DFT results

Sr2MnZnO2S2 (space group Cm), Hg substituting for Zn, 1 in 4
functional: HSE06
theoretical widest band gap in the vicinity of the Fermi level: 2.720 eV
theoretical ε(lowest unoccupied) − ε(highest occupied): 2.720 eV
net magnetic moment of the simulation cell (spin only): 0.000 μB
highest spin moment of any atom: 4.055 μB

Bi2Ge2O7 (space group C2/m), Se-for-O substitution (site 2 of 3), 1 in 21
functional: r²SCAN
a: 7.266 Å
cell length c: 5.043 Å
average distance from the dopant site to its nearest neighbor: 2.259 Å
lattice volume change on a per-atom basis: 2.053 %